crystal; space group; case; functional; result
cubic Ca2ZrPdO6; #225; -; LDA; calculated smallest direct gap 1.642 eV
C4Cl3CoO4Pb; R3; -; HSE06+D3(BJ); "calculated smallest direct gap 3.507 eV; shear modulus (Hill average) 3.90 GPa; Young's modulus (Hill average) 10.13 GPa; elastic constant C11 13.80 GPa; elastic constant C12 6.54 GPa; elastic constant C13 3.92 GPa"
Rb5LiSbAs; R3m; -; LAK; calculated smallest direct gap 1.091 eV
orthorhombic MgSnPSb; #24; lattice parameters set to MgSnPAs values; HSE06; "calculated smallest direct gap 1.180 eV; hole mass (harmonic mean over directions) 0.237 m_e"
YSb2O4Cl; P4/mmm; -; MGGAC; calculated smallest direct gap 1.964 eV
monoclinic HgMg2Zn2SeTe4; #8; (010)-plane biaxial strain: +1%; PBEsol; calculated smallest direct gap 0.201 eV
triclinic PdTe2Br6; #2; -; optB86b-vdW; calculated smallest direct gap 1.286 eV
monoclinic SnPt3S8; #12; -; optB88-vdW; calculated smallest direct gap 1.056 eV